We ran GGA-PBEsol on wurtzite AlN with 16.7% Mg and 16.7% Sn on the cation sublattice (stress-free, one quasi-random Al32Mg8Sn8N48 cell) (remark: the same calculation in r2SCAN+rVV10 missed its lab check) and found that its ε∞ (E ⊥ c) is 5.18 and its ε_∞ parallel to c is 5.46.
We ran r2SCAN+rVV10//rev-vdW-DF2 on the reaction AlH(CH3)2F* → AlH(CH3)F* + CH3* on Al-terminated γ-TiAl(110) (remark: the same calculation in rev-vdW-DF2 missed its lab check; the slab's lower magnetic state isn't used; further bonds break past the saddle) and found that its activation barrier relative to the adsorbed reactant is 0.07 eV.